[a learned potential, which relaxed it where DFT didn't] Nb3Rh3Cs2Te12 in Pm, No. 6: V (MLIP-relaxed) = 33.41 Å^3/atom, MLIP formation energy of the MLIP-relaxed structure = -0.627 eV atom⁻¹, E_hull (ML potential only, no DFT relaxation) = 29 meV per atom
[a learned potential, which relaxed it where DFT didn't] Cs2TlBi3 in P63/mmc: V (MLIP-relaxed) = 37.47 Å^3/atom, MLIP formation energy of the MLIP-relaxed structure = -0.391 eV atom⁻¹, E_hull (ML potential only, no DFT relaxation) = -9 meV per atom
[a learned potential, which relaxed it where DFT didn't] Hg5TbLi in I-4m2, No. 119: V (MLIP-relaxed) = 20.96 Å^3/atom, MLIP formation energy of the MLIP-relaxed structure = -0.350 eV atom⁻¹, E_hull (ML potential only, no DFT relaxation) = 63 meV per atom
[the learned potential PET-MAD, at its own relaxed structure and not DFT's] CaPt4B4 in I4/m: V (MLIP-relaxed) = 13.45 Å^3/atom, MLIP formation energy of the MLIP-relaxed structure = -0.464 eV atom⁻¹, E_hull (ML potential only, no DFT relaxation) = 53 meV per atom
[a learned potential, which relaxed it where DFT didn't] V2Zr3Ge3B in P63/mcm, No. 193: V (MLIP-relaxed) = 15.62 Å^3/atom, MLIP formation energy of the MLIP-relaxed structure = -0.770 eV atom⁻¹, E_hull (ML potential only, no DFT relaxation) = 45 meV per atom
[a learned potential, which relaxed it where DFT didn't] FeCuPb2O4 in P21/c, No. 14: V (MLIP-relaxed) = 14.23 Å^3/atom, MLIP formation energy of the MLIP-relaxed structure = -1.188 eV atom⁻¹, E_hull (ML potential only, no DFT relaxation) = 35 meV per atom
[a learned potential, which relaxed it where DFT didn't] TlMnSbAs in P4/nmm, No. 129: V (MLIP-relaxed) = 25.68 Å^3/atom, MLIP formation energy of the MLIP-relaxed structure = -0.033 eV atom⁻¹, E_hull (ML potential only, no DFT relaxation) = 148 meV per atom
[a learned potential, which relaxed it where DFT didn't] MnAgF5 in C2/c, No. 15: V (MLIP-relaxed) = 14.64 Å^3/atom, MLIP formation energy of the MLIP-relaxed structure = -1.906 eV atom⁻¹, E_hull (ML potential only, no DFT relaxation) = 136 meV per atom
[a learned potential, which relaxed it where DFT didn't] OsMoWB in R3m, No. 160: V (MLIP-relaxed) = 13.11 Å^3/atom, MLIP formation energy of the MLIP-relaxed structure = 0.042 eV atom⁻¹, E_hull (ML potential only, no DFT relaxation) = 308 meV per atom
[the learned potential PET-OMATPES, at its own relaxed structure and not DFT's] CrAsO4 in I41md: V (MLIP-relaxed) = 9.59 Å^3/atom, MLIP formation energy of the MLIP-relaxed structure = -1.784 eV atom⁻¹, E_hull (ML potential only, no DFT relaxation) = 8 meV per atom
[a learned potential, which relaxed it where DFT didn't] Ni2La2Sr2O7 in P-1, No. 2: V (MLIP-relaxed) = 13.68 Å^3/atom, MLIP formation energy of the MLIP-relaxed structure = -2.709 eV atom⁻¹, E_hull (ML potential only, no DFT relaxation) = 78 meV per atom
[the learned potential PET-MAD, at its own relaxed structure and not DFT's] Zn4Cd6Hg2Ba3 in I4/mmm, No. 139: V (MLIP-relaxed) = 25.87 Å^3/atom, MLIP formation energy of the MLIP-relaxed structure = -0.327 eV atom⁻¹, E_hull (ML potential only, no DFT relaxation) = 29 meV per atom
[a learned potential, which relaxed it where DFT didn't] thallous selenite (Tl2SeO3) in Cm, No. 8: V (MLIP-relaxed) = 19.83 Å^3/atom, MLIP formation energy of the MLIP-relaxed structure = -0.903 eV atom⁻¹, E_hull (ML potential only, no DFT relaxation) = 9 meV per atom
[the learned potential PET-OMATPES, at its own relaxed structure and not DFT's] Au6EuSi3 in C2/m, No. 12: V (MLIP-relaxed) = 19.60 Å^3/atom, MLIP formation energy of the MLIP-relaxed structure = -0.305 eV atom⁻¹, E_hull (ML potential only, no DFT relaxation) = 19 meV per atom
[the learned potential PET-MAD, at its own relaxed structure and not DFT's] LuCsF4 in Fmmm, No. 69: V (MLIP-relaxed) = 17.61 Å^3/atom, MLIP formation energy of the MLIP-relaxed structure = -3.923 eV atom⁻¹, E_hull (ML potential only, no DFT relaxation) = 29 meV per atom
[the learned potential PET-MAD, at its own relaxed structure and not DFT's] In4Rh2K in P4/mmm, No. 123: V (MLIP-relaxed) = 26.11 Å^3/atom
[a learned potential, which relaxed it where DFT didn't] Mn3Cl5F in P-1, No. 2: V (MLIP-relaxed) = 20.26 Å^3/atom, MLIP formation energy of the MLIP-relaxed structure = -1.862 eV atom⁻¹, E_hull (ML potential only, no DFT relaxation) = 57 meV per atom
[a learned potential, which relaxed it where DFT didn't] TaHfN3 in Cmcm, No. 63: V (MLIP-relaxed) = 10.96 Å^3/atom, MLIP formation energy of the MLIP-relaxed structure = -1.404 eV atom⁻¹, E_hull (ML potential only, no DFT relaxation) = -1 meV per atom
[the learned potential PET-MAD, at its own relaxed structure and not DFT's] ZrI2Br in C2/m: V (MLIP-relaxed) = 36.06 Å^3/atom, MLIP formation energy of the MLIP-relaxed structure = -1.246 eV atom⁻¹, E_hull (ML potential only, no DFT relaxation) = 36 meV per atom
[a learned potential, which relaxed it where DFT didn't] InPdNa in Cmcm, No. 63: V (MLIP-relaxed) = 24.13 Å^3/atom, MLIP formation energy of the MLIP-relaxed structure = -0.340 eV atom⁻¹, E_hull (ML potential only, no DFT relaxation) = 88 meV per atom
[a learned potential, which relaxed it where DFT didn't] V4Pb3Ba3O16 in P1, No. 1: V (MLIP-relaxed) = 15.16 Å^3/atom, MLIP formation energy of the MLIP-relaxed structure = -2.496 eV atom⁻¹, E_hull (ML potential only, no DFT relaxation) = 17 meV per atom
[the learned potential PET-OMATPES, at its own relaxed structure and not DFT's] AlLuGd2S6 in P21/c, No. 14: V (MLIP-relaxed) = 21.12 Å^3/atom, MLIP formation energy of the MLIP-relaxed structure = -2.058 eV atom⁻¹, E_hull (ML potential only, no DFT relaxation) = 23 meV per atom
[a learned potential, which relaxed it where DFT didn't] caesium tin iodide (CsSnI3) in Pnma, No. 62: V (MLIP-relaxed) = 46.52 Å^3/atom, MLIP formation energy of the MLIP-relaxed structure = -1.016 eV atom⁻¹, E_hull (ML potential only, no DFT relaxation) = 54 meV per atom
[a learned potential, which relaxed it where DFT didn't] RuSrF5 in C2/c, No. 15: V (MLIP-relaxed) = 16.32 Å^3/atom, MLIP formation energy of the MLIP-relaxed structure = -2.767 eV atom⁻¹, E_hull (ML potential only, no DFT relaxation) = 15 meV per atom
[a learned potential, which relaxed it where DFT didn't] Nb3MgO6 in Immm, No. 71: V (MLIP-relaxed) = 11.42 Å^3/atom, MLIP formation energy of the MLIP-relaxed structure = -2.706 eV atom⁻¹, E_hull (ML potential only, no DFT relaxation) = 68 meV per atom
[a learned potential, which relaxed it where DFT didn't] Y2Pt3Al2 in Immm: V (MLIP-relaxed) = 18.75 Å^3/atom, MLIP formation energy of the MLIP-relaxed structure = -1.057 eV atom⁻¹, E_hull (ML potential only, no DFT relaxation) = 148 meV per atom
[a learned potential, which relaxed it where DFT didn't] CrK4P2Br2 in P42/mmc, No. 131: V (MLIP-relaxed) = 30.46 Å^3/atom, MLIP formation energy of the MLIP-relaxed structure = -1.049 eV atom⁻¹, E_hull (ML potential only, no DFT relaxation) = 81 meV per atom
[the learned potential PET-OMATPES, at its own relaxed structure and not DFT's] LiMnGe in P4/nmm: V (MLIP-relaxed) = 17.83 Å^3/atom, MLIP formation energy of the MLIP-relaxed structure = -0.296 eV atom⁻¹, E_hull (ML potential only, no DFT relaxation) = 49 meV per atom
[a learned potential, which relaxed it where DFT didn't] BeCuCs2F6 in P21/m, No. 11: V (MLIP-relaxed) = 17.07 Å^3/atom, MLIP formation energy of the MLIP-relaxed structure = -2.888 eV atom⁻¹, E_hull (ML potential only, no DFT relaxation) = 6 meV per atom
[the learned potential PET-MAD, at its own relaxed structure and not DFT's] Au3KAs2 in Cmcm, No. 63: V (MLIP-relaxed) = 29.25 Å^3/atom, MLIP formation energy of the MLIP-relaxed structure = -0.219 eV atom⁻¹, E_hull (ML potential only, no DFT relaxation) = 55 meV per atom
[the learned potential PET-OMATPES, at its own relaxed structure and not DFT's] europium(II) orthosilicate (Eu2SiO4) in Cmcm, No. 63: V (MLIP-relaxed) = 14.75 Å^3/atom, MLIP formation energy of the MLIP-relaxed structure = -3.170 eV atom⁻¹, E_hull (ML potential only, no DFT relaxation) = 0.0 meV per atom
[the learned potential PET-MAD, at its own relaxed structure and not DFT's] CuBaSb2 in I4/mmm, No. 139: V (MLIP-relaxed) = 28.84 Å^3/atom, MLIP formation energy of the MLIP-relaxed structure = -0.642 eV atom⁻¹, E_hull (ML potential only, no DFT relaxation) = 42 meV per atom